Simulation summary

At the r²SCAN shifted to the HSE06 gap level, Li5CuSe3 [C2/c] shows an onset of direct absorption at 1 per μm of 3.01 eV, a calculated onset above band gap of 0.06 eV, an onset of direct absorption at 10 per μm of 3.50 eV, a direct absorption at 589 nm of 0.00 per μm and an efficiency of an ideal solar cell 0.5 μm thick by direct absorption of 4.5 %.